{"compound": "(-111)-oriented monoclinic HfO2 after surface hydroxylation (2.3 × 10¹⁴ terminal and 2.3 × 10¹⁴ bridging OH groups/cm²)", "system": "surface Hf atom (bonded to 6 O, and to Cl of the adsorbate; 1.5 Å below the adsorbate-free surface's top heavy atom) beside intact adsorbed SiH3Cl, areal coverage of 0.76 per square nanometer", "method": "r²SCAN ΔSCF on r²SCAN+rVV10 geometries", "remark": "its lab check passed, but had no case like this; partly dissociated, with a bond stretched by over 18%; its calibration, in a metal, may not carry over; at best metastable, as a reacted form is lower; less sure for a transition metal in a compound", "Hf 4f7/2 core-level binding energy (CLBE, from the surface's pre-adsorption vacuum level, aligned to one measured peak) [eV]": 21.54}